Calculated properties

GaAl2Te3 [C2/m], light: sun, lifetime: 1, gap: HSE06, bands: semilocal by HSE06, with r2SCAN's spin-orbit correction -> calculated band gap Eg in the photovoltaic cell 2.11 eV